| Formula | Symmetry | Theory | E_f [eV atom⁻¹] |
|---|---|---|---|
| orthorhombic Y₂Co₂In | Immm, orthorhombic | PET-OMat-S (machine-learned potential) | -0.32 |